Calculated properties

At the OFR2 level, FeNiRh4S8 (F-43m, cubic) (remark: doubtful: it includes the strain energy of another functional's geometry) shows a ΔH_mix relative to FeRh2S4 (Fd-3m) and NiRh2S4 (Fd-3m) of -5.593 meV/atom.